Computed values

r2SCAN+rVV10 run on face-centered cubic Al(111) on an orthorhombic WP2(021) substrate, lattice match 3 finished: work per unit area to separate the interface into two free surfaces = 1.70 J/m^2, minimum distance across the interface d_min = 2.32 Å, CPD = -1.03 eV